Crystal; Space group; System; Method; Remark; Result
CdZnS2; -; (11-20) film, about 8 Å thick (on the ordered crystal's own axes), with Se for the outermost S; HSE06@PBE; -; electron affinity (EA) 3.60 eV
diamond cubic Si(111); Fd-3m, cubic; 12.6 Å film, hydrogen-capped; revTPSS; -; IP 4.86 eV
cubic HfPtSi; F-43m, cubic; -; PW91; doubtful: it includes the strain energy of another functional's geometry; formation enthalpy -1.00 eV per atom
Li; Fm-3m; (110) surface, 6.1 Å film; DFT (PBE); doubtful: it includes the strain energy of another functional's geometry; surface energy per unit area 0.53 J m-2
trigonal ordered Cd0.5Zn0.5Te(11-20); P3m1, trigonal; 4.4 Å film; DFT (PBEsol); -; IP 5.61 eV
monoclinic ordered In0.375Al0.625P; Cm, monoclinic; Ge dopant on a P site (GeP) (site 8 of 8), 1 in 16; DFT (PBEsol); -; "unit-cell parameter a 26.28 Å; length of lattice vector b 3.987 Å; c lattice constant 6.844 Å; avg. dopant–NN distance (4 neighbors) 2.503 Å; per-atom volume change ΔV/V_0 0.831 %"
LuTe; P63/mmc; I substituting for Te, 5.56% I; DFT (PBE); -; density of states within about 0.4 eV of the Fermi energy 0.660 states/eV per atom
hexagonal Ta2NbN3; P-6, hexagonal; neutral N vacancy defect (VN), 36-atom cell; DFT (PBEsol); -; "mean radial displacement of the defect's first coordination shell (positive outward) -0.017 Å; maximum host-atom displacement 0.095 Å"
NiAuSn8; C222; (010) surface, 5.7 Å film; DFT (LDA); -; surface energy per unit area 0.43 J m-2
trigonal PbSiC2; P3m1, trigonal; Ga dopant on a Si site (GaSi) (site 2 of 3), 1 in 9; DFT (r2SCAN); doubtful; "M_tot per cell 0.251 μB; largest on-site spin moment 0.034 μB"
orthorhombic HfTa2Si6(001); C222, orthorhombic; 6.6 Å film; PET-OMAD-S (machine-learned potential); -; surface energy per unit area 2.31 J m-2
rhombohedral Li4AgCl5; R-3m, rhombohedral; Hg dopant on a Li site (HgLi) (site 2 of 2), 1 in 12; mBJ; -; "M_tot per cell 1 μB; largest on-site spin moment 0.419 μB"